{"compound": "GeTe", "space_group": "R3m", "system": "polar rhombohedral structure, in biaxial tension in (0001), equal strains in the plane, free along its normal", "method": "PBEsol", "remark": "not checked against measurements; in r2SCAN an instability sets in before the peak", "first-peak true stress of the perfect crystal in biaxial tension [GPa]": 7.21, "nominal equibiaxial strain at the stress maximum [%]": 16}
{"compound": "cubic cobalt monoaluminide", "space_group": "Pm-3m", "system": "in biaxial tension in (100), equal strains in the plane, free along its normal", "method": "PBEsol", "remark": "not checked against measurements; in r2SCAN an instability sets in before the peak", "first-peak true stress of the perfect crystal in biaxial tension [GPa]": 32.8, "nominal equibiaxial strain at the stress maximum [%]": 24}